Calculations on Mo4Te3 (molybdenum telluride) (space group Pmm2, No. 25) with r2SCAN+rVV10 yield a magnetization M of 0.00 μB/atom.